Task: estimate the PET-MAD-S 1.6 (machine-learned potential) result for Cu3Mg4Rh (#123).
Answer: elastic constant C44 67.57 GPa, Poisson's ratio (Hill average) 0.327, longitudinal speed of sound in a polycrystal 4.868 km/s, transverse speed of sound in a polycrystal 2.466 km/s and elastic Debye temperature 334.6 K